NH$_{3}$-assisted hydrolysis of the Si–F bond in Si(OSiH$_{3}$)$_{3}$–F (a cluster model of fluorinated SiO$_{2}$) in aqueous solution, 3 additional explicit water molecules, 1 M etchant, associative mechanism | PBE0-D3(BJ)/SMD//B3LYP-D4 (remark: this method missed its lab check) | ΔG‡ at 25 °C (maximum rise in G from the reactants or any prior minimum): 51.9 kJ/mol | lg(k/s⁻¹) per bond from Eyring theory at 25 °C and c(etchant) = 1 mol/L: 3.7
aqueous Si–N bond cleavage by OH⁻ at a Si(NH$_{2}$)-NH corner site of the Si$_{4}$(NH)$_{6}$ cage model of silicon nitride (other corners H-terminated), 3 additional explicit water molecules, 1 M etchant, associative mechanism | ωB97M-V/C-PCM//B3LYP-D4 (remark: this method missed its lab check; ωB97M-V's Si-N barriers are far below those from measured etch rates) | ΔG‡ at 25 °C (maximum rise in G from the reactants or any prior minimum): 53.7 kJ/mol | lg(k/s⁻¹) per bond from Eyring theory at 25 °C and c(etchant) = 1 mol/L: 3.4
Nb–N bond-breaking step in wet etching of surface-oxidized niobium nitride by aqueous H₂O₂ (NbO(OH)₂-NHNbO(OH)₂ cluster, no O–O scission), 3 further explicit waters, etchant at 1 mol/L, a path on which the metal first binds the new group | ωB97M-V/SMD//B3LYP-D4 (remark: this method missed its lab check; rough, as its top isn't a saddle; the metal has fewer neighbors than in many solids, so may react far more easily than its film; the metal may hold too few waters; ωB97M-V's barriers on metals are below measured ones; forms with a further bridge, which can be much lower, were left out) | largest free energy barrier at 25 °C measured from the reactants or any preceding on- or off-pathway minimum: 39.4 kJ/mol | lg(k/s⁻¹) per bond from Eyring theory at 25 °C and c(etchant) = 1 mol/L: 5.9
Ge-H cleavage reaction between the OH⁻ anion and SiGe in aqueous media (cluster model: Ge(SiH$_{3}$)(OH)$_{2}$-H), 3 additional explicit waters, etchant concentration 1 mol/L, associative mechanism, alternative to the lowest-energy path located | LC-ωPBE-D3(BJ)/SMD//B3LYP-D4 (remark: this method missed its lab check; ωB97M-V's barriers for Ge and SiGe are far above those from measured etch rates) | ΔG‡ at 25 °C (maximum rise in G from the reactants or any prior minimum): 103.9 kJ/mol